| Formula | System | Method | Remark | Infrared intensity per cell for polarization perpendicular to the surface [km/mol] |
|---|---|---|---|---|
| H-saturated Si(100)-2×1 (two H per dimer, one on each Si) | band of the C-C stretch of CH3 bonded to C (mixed with the rock of CH3 bonded to N; rock of CH3 bonded to C; one mode per cell) at the reacting site after the step Si-H* + Hf(NEtMe)4 → Si-NEtMe* + HfH(NEtMe)3, computational cell 1.2 nm² in area | DFT-PBEsol | not checked against measurements; the product may have lower forms | 9.8 |
| amorphous SiO$_2$ with a surface OH density of 4.1 nm⁻² | band of the Si-O stretch of OH bonded to Si (mixed with the motion of the slab's own bonds; the lower in wavenumber of 2 such; one mode per cell) at the reacting site before the step O-SiHCl2* + H2O → O-SiHCl(OH)* + HCl (earlier: SiHCl3 binds at O-H and loses Cl as HCl), computational cell 1.5 nm² in area | rev-vdW-DF2 | not checked against measurements; one small patch, and a learned potential made the glass | 19 |
| β-Si3N4(0001) with 6.0 NH2 and 6.0 NH per nm² | band of the rock of NH2 bonded to two Si (one mode per cell) at the reacting site before the step N-MoF5* + N2H4 → N-MoF4(NHNH2)* + HF (earlier: MoF6 binds at N-H and loses F as HF; one surface proton had also moved), 1.5 nm² cell | DFT-PBEsol | not checked against measurements; less sure, as it couples to atoms that were held | 0.9 |